Within LDA, a neutral Si-on-Ge antisite in W2GeSi3 [P2/m] (24-atom cell) is found to have a mean density of states in a window of roughly ±0.4 eV centred on EF of 0.159 states/eV per atom.